Calculations on Pd2PtCo3O6 [C2/m] (-0.75% biaxial strain in the (010) plane) with PET-OMAD-S (machine-learned potential) yield an energy relative to the unstrained cell of 1.777 meV/atom and a mean in-plane stress, positive in tension of -3.837 GPa.